DFT results

Co₆TiSi₆ [No. 191], (10-11) facet, d_slab = 7.3 Å
functional: DFT-r2SCAN
remark: doubtful
magnetic moment per atom: 0.21 μB/atom

Ru₃Cu₂O₈ [No. 12], (100) facet, d_slab = 14.1 Å
functional: DFT-r2SCAN
magnetic moment per atom: 0.15 μB/atom

USbAs [No. 129]
functional: DFT-r2SCAN
remark: doubtful: the cells may be in different spin or electronic states, so their differences needn't come from the stated change
magnetic moment per atom: 0.56 μB/atom

CrRbSe₂ [No. 166], (11-20) facet, d_slab = 3.8 Å
functional: r²SCAN+rVV10
magnetic moment per atom: 0.75 μB/atom